Calculated properties

| Formula | Space group | System | Method | Remark | Result | lab value |
|---|---|---|---|---|---|---|
| MgO5SbSc | P4_2/mmc, tetragonal | - | r2SCAN+rVV10 | - | net magnetization 0.00 Bohr magnetons per atom | - |
| Co4Fe4GaPt | P4/mmm, tetragonal | - | r2SCAN meta-GGA | - | formation enthalpy -0.21 eV atom⁻¹ | - |
| CsEu2F7 | C2/m, monoclinic | - | HSE06 hybrid DFT | - | calculated bandgap 5.09 eV | - |
| CuGa2RhS5 | Cm, monoclinic | - | r2SCAN+rVV10 | - | volume 18.8 Å3/atom | - |
| HfMn2Se4 | Pbam, orthorhombic | - | r2SCAN+rVV10 | - | largest local moment 4.28 μB; magnetization 0.00 T; energy change from FM to the most stable non-FM ordering -139 meV per magnetic atom | - |
| AgCuO2Pd | I4/mmm, tetragonal | - | r2SCAN meta-GGA | - | formation enthalpy -0.32 eV atom⁻¹ | - |
| B2Ir2Mn | P-3m1, trigonal | - | r2SCAN meta-GGA | - | density ρ 13.06 g/cm^3; energy relative to the most stable decomposition products 117 meV/atom; cohesive energy of the solid 6.21 eV atom⁻¹; density of states at the Fermi level 0.46 per eV per atom | - |
| BiMnNi2 | P2_1/m, monoclinic | - | r2SCAN+rVV10 | - | volume 16.3 Å3/atom | - |
| C3Lu2MnV | Cm, monoclinic | - | GGA-PBEsol | the magnetic order is undecided | net magnetization 0.00 Bohr magnetons per atom | - |
| Ca3GaLaSb4 | P-43n, cubic | - | r2SCAN meta-GGA | - | net magnetization 0.00 Bohr magnetons per atom | - |
| CrGeTi | P-62m, hexagonal | - | r2SCAN meta-GGA | - | maximum zone-center phonon frequency without the nonanalytic correction 322 1/cm | - |
| MgO | Pa-3 | - | r2SCAN meta-GGA | - | density ρ 3.01 g/cm^3; cohesive energy of the solid 4.90 eV atom⁻¹ | MgO (Fm-3m): density 3.58 g/cm³ (Irtran 5), cohesive energy 998.57 kJ/mol (298 K) |
| iron(III) arsenate (FeAsO4) | C222_1, orthorhombic | - | r2SCAN+U+rVV10 | - | elastic shear modulus 14 GPa; modulus of elasticity 31 GPa | - |
| CoMnPtSi | F-43m, cubic | - | r2SCAN meta-GGA | - | density ρ 10.75 g/cm^3; cohesive energy of the solid 5.09 eV atom⁻¹; density of states at the Fermi level 0.152 per eV per atom | - |
| BaFe2O6Ti | Cm, monoclinic | - | r2SCAN+U | - | calculated bandgap 1.41 eV | - |
| Bi3In4Sb | P-43m, cubic | - | r2SCAN+rVV10 | - | net magnetization 0.00 Bohr magnetons per atom | - |
| AlMo3N5 | Pmn2_1, orthorhombic | - | r2SCAN meta-GGA | - | density ρ 6.99 g/cm^3; energy relative to the most stable decomposition products 44 meV/atom; cohesive energy of the solid 5.69 eV atom⁻¹; density of states at the Fermi level 0.14 per eV per atom | - |
| MgScCl4 | P-3m1 | element: Sc | r2SCAN+U+V (U and V by linear response) | - | r2SCAN+U+V band gap 1.67 eV | - |
| In2MgO5Sr | P6_3/mmc, hexagonal | - | the learned potential PET-MAD, at its own relaxed structure and not DFT's | - | volume after relaxation with a machine learning potential 13.22 Å3/atom; formation energy ΔEf with structures relaxed and evaluated by a machine-learned interatomic potential -2.167 eV atom⁻¹; machine-learned force field energy above the hull of competing phases at MLFF-optimised geometries 247 meV/atom | - |
| Bi3SbTe6 | C2/m, monoclinic | - | HSE06+D3 | - | volume 31.9 Å3/atom | - |
| TaNb7Mn16Sn8 | Pmm2 | - | r2SCAN meta-GGA | - | largest local moment 3.58 μB; magnetization 1.00 T; Fermi-level spin polarization magnitude 4 %; energy change from FM to the most stable non-FM ordering 60 meV per magnetic atom | - |
| CoMnGaCrN4 | Pc | - | r2SCAN meta-GGA | - | density ρ 5.43 g/cm^3; energy relative to the most stable decomposition products 154 meV/atom; cohesive energy of the solid 4.55 eV atom⁻¹; density of states at the Fermi level 0.16 per eV per atom | - |
| disodium manganate (Na2MnO4) | Cmcm, orthorhombic | - | r2SCAN+U | the magnetic order is undecided | largest local moment 0.84 μB; magnetization 0.12 T; energy change from FM to the most stable non-FM ordering 0.0 meV per magnetic atom | - |
| AlBaNi2 | C2/m, monoclinic | - | r2SCAN meta-GGA | - | formation enthalpy -0.33 eV atom⁻¹ | - |